compound; theory; remark; electron barrier [eV]; hole barrier [eV]
tetragonal Ta2Ni(110)/rhombohedral MoS2(0001) interface; r2SCAN+rVV10 with HSE06 band edges; this method failed a lab check: a barrier's change between two metals on one substrate; 0.58; 0.83